DFT results

## CW (P-6m2), WC-type structure, in shear on (0001) along [2-1-10], other stresses relaxed
GGA-PBEsol results
remark: past the first instability in r2SCAN
true shear stress τ at γ = 17.5%: 43.0 GPa
true shear stress τ at γ = 21%: 45.4 GPa
true shear stress τ at γ = 23%: 46.1 GPa
true shear stress τ at γ = 24.5%: 45.8 GPa
true shear stress τ at γ = 26.2%: 44.4 GPa
true shear stress τ at γ = 28%: 41.9 GPa

## GeNi (Pnma), MnP-type structure, axes b < a < c, in shear on (010) along [100], other stresses relaxed
GGA-PBEsol results
true shear stress τ at γ = 21%: 2.75 GPa